Fe4PtNi (Pmmm), (110) surface, 4.2 Å film | HSE06 | E_vac − EF: 4.7 eV
Li2RuBr6 (P-31m), sheet, 1 layer | rVV10 | E_vac − EF: 6.4 eV
tetragonal hafnium nitride (Hf5N4) (I4/m, #87), (100) surface plane, 10.6 Å thin film | PBEsol | E_vac − EF: 2.9 eV
tetragonal intermetallic YZnSn2 (100) surface (P4/nmm, #129), 6.5 Å thin film | optB88-vdW | E_vac − EF: 4.0 eV
cubic zirconium iridium boride (Zr2Ir6B) (Fm-3m, #225), (111) surface plane, 4.6 Å thin film | r2SCAN | E_vac − EF: 4.9 eV
tetragonal intermetallic Sr2PdAg (110) surface (P4/mmm, #123), 7.9 Å thin film | MVS | E_vac − EF: 2.6 eV
orthorhombic Pd5PtGeSi2 (010) surface (Amm2, #38), 22.3 Å thin film | vdW-DF-cx | E_vac − EF: 4.8 eV
gamma-CuTi-type AgTi (101) surface, 10.8 Å thin film | HISS | E_vac − EF: 4.2 eV
tetragonal intermetallic Sc5Pt4Sn (101) surface (P4/mmm, #123), 12.8 Å thin film | PBEsol | E_vac − EF: 4.0 eV
cubic titanium cobalt silicide (TiCo2Si) (Fm-3m, #225), (110) surface plane, 4.0 Å thin film | PBEsol+SOC | E_vac − EF: 4.2 eV
monoclinic ReMoS3Se (Cm, #8), sheet, number of layers: 1 | rVV10 (remark: doubtful) | E_vac − EF: 4.4 eV
TaCo2Ni (R-3m), (0001) surface, 6.2 Å film | r2SCAN | E_vac − EF: 5.0 eV